We ran HSE06 on r2SCAN geometries on an O atom (neighbours Ga at 1.95 Å (which has 3 O), Ga at 1.96 Å (5 O), In at 2.06 Å (4 O); 2.37 Å from the defect) at an O vacancy (charge 0; the missing O was bonded to 2 In, 1 Ga and 1 Zn; nearest metals Ga at 1.4 Å, In at 2.0 Å, Zn at 2.5 Å, In at 2.7 Å and Zn at 3.2 Å) in a-InGaZnO4 (remark: such values missed their lab check; a learned potential made the glass) and found that its ¹⁷O quadrupolar coupling constant C_Q is 5.27 MHz and its η (EFG) is 0.34.